Calculated properties

According to r2SCAN, ScCo2Pt (Pm) has a density of 10.45 g/cm³, an energy above competing phases of 102 meV/atom, a cohesive energy of 5.35 eV/atom and a states at Fermi level of 0.61 per eV per atom.